| crystal | space group | case | theory | remark | calculated band gap [eV] | expt. |
|---|---|---|---|---|---|---|
| Cs₃Rb₂AgSb₂ | R3̄m, #166 | - | evGW@r²SCAN | - | 2.18 | - |
| Li5Pt | P-62m | - | HSE06 | - | 0.00 | - |
| TaMoSi₂As₂ | P4mm, #99 | - | MS-PBEl | - | 0.00 | - |
| MgCdZnO3 | P3m1 | -1% biaxial strain in the (0001) plane | B1WC | - | 1.81 | - |
| Cu₂PbGeCl₆ | R3̄, #148 | - | r2SCAN | - | 2.13 | - |
| CoCu | P63/mmc | - | HSE06 | - | 0.00 | - |
| FeTeSe | Pmn2₁, #31 | - | r²SCAN50 | - | 3.70 | - |
| ordered Mg₀.₄Cd₀.₆S | R3̄m, #166 | +2% biaxial strain in the (10-10) plane | r²SCAN+rVV10 | - | 1.35 | - |
| ZrVSe₂Te₂ | P2/m, #10 | - | M06-SX | - | 0.00 | - |
| SrPb₂SnTe₄ | P2/m, #10 | on the lattice of CaPb2SnTe4 | HSE06 | - | 0.89 | - |
| HgO | P3₂21, #154 | - | HSE06+D3 | doubtful: two programs disagree under rVV10 | 2.68 | HgO (Pnma): band gap = 2.15 eV (300 K) |
| YLaCu | Cmcm, #63 | - | HSE06 | - | 0.00 | - |
| Ga2AlTe3 | C2/m | - | LDA | - | 1.12 | - |
| TaNb₄Mo | Cmmm, #65 | +2% uniaxial strain along [100] | HSE06 | - | 0.00 | - |
| Hf₃S₃Se₂Te | P3m1, #156 | +2.25% biaxial strain in the (0001) plane | HISS | - | 0.44 | - |
| Na₃Ag₃Sb₂ | R3̄m, #166 | - | GW (G₀W₀@r²SCAN) | - | 0.70 | - |
| Rb₃TaSe₂Po₂ | Fmm2, #42 | - | HISS | - | 2.37 | - |
| Sc3O | P63/mcm | - | HSE12 | - | 0.00 | - |
| LaNiCuGa | R3m, #160 | +1.5% uniaxial strain along [1-100] | rev-vdW-DF2 | - | 0.00 | - |
| AgLiCdO₂ | P3m1, #156 | - | r²SCAN+D4 | - | 0.00 | - |
| Mg2YNbO6 | R3 | on the lattice of Mg2ScNbO6 | WC | - | 3.72 | - |
| ordered CdSe₀.₅Te₀.₅ | P4̄m2, #115 | -0.75% uniaxial strain along [001] | LDA | - | 0.38 | - |
| Ag₃Ga | Pm3̄m, #221 | - | MS2 | - | 0.00 | - |
| ZrRhPdAl | I-4m2 | - | HSE06 | - | 0.00 | - |
| Ga4NP2As | Pmm2 | on the lattice of Al4NP2As | B3LYP | - | 1.52 | - |
| RbBaAs | P4/nmm | on the lattice of RbBaSb | DD-r²SCANH | - | 1.41 | - |
| Au₃Li | Pm3̄m, #221 | - | HSE06 | - | 0.00 | - |
| In₄SnO₈ | C2/m, #12 | -2.4% uniaxial strain along [001], other dimensions held | HSE06 | - | 2.90 | - |
| BaMgOS | P6₃mc, #186 | on the lattice of BaCdOS | HSE06 | - | 4.34 | - |
| AlB₂N₃ | Cmc2₁, #36 | - | r²SCAN+D3(BJ) | - | 4.97 | - |
| Sc₂S₃ | R3̄c, #167 | - | evGW@r²SCAN | - | 3.73 | Sc2S3 (Fddd): band gap = 2.8 eV |
| SnSiGe₅C | Pm, #6 | - | HSE06 | - | 0.00 | - |